Calculated properties

| Formula | Symmetry | Case | Functional | Result | observed |
|---|---|---|---|---|---|
| tetragonal SnGe3 (tin germanide) | P-4m2 | - | DFT (PBEsol) | formation energy from the elements 0.0 eV/atom | - |
| hexagonal C2 Si1 W1 | P63mc | under uniaxial strain of -3% in the [0001] direction | DFT (PBE) | mean density of states in a window of roughly ±0.2 eV centred on EF 0.472 states/eV per atom; ΔE vs. the undeformed cell 13.21 meV per atom; σ_uniaxial (tensile > 0) -11.98 GPa | - |
| TiO2 | P3121 | - | DFT (PBEsol) | lowest q = 0 optical phonon frequency ν_opt (minus sign if imaginary) 17.45 1/cm; average high-frequency dielectric constant 3.664; static refractive index n(0) averaged over directions 1.914; ne − no 0.036 | TiO2 (phase not stated): refractive index 2.71 (average index); TiO2 (rutile, P42/mnm): electronic permittivity 7.37 (weighted mean over directions), size of the birefringence 0.29 (at 589 nm) |
| WMoP2I2 | Pmc21 | -4.5% biaxial strain in the (010) plane | r²SCAN+D3(BJ) | calculated energy gap 0.0 eV | - |